Computed values

| Formula | Method | Length of the reacting Al–H bond in the second reactant [angstrom] | BO_Mayer(Al–H) of the reacting bond in reactant 2 | Hirshfeld partial charge on the Al atom of the second reactant [e] |
|---|---|---|---|---|
| the gas-phase ligand exchange RuH2F3 + AlH3 → RuH3F2 + AlH2F | ωB97X-D3(BJ) | 1.59 | 0.95 | 0.49 |